Calculated properties

Compound, Theory, Remark, Neutral formation energy referenced to hcp Zr and α-S [eV]
substitutional Zr on the S site in freestanding 2H-MoS2 monolayer, rev-vdW-DF2, not checked against measurements, 2.24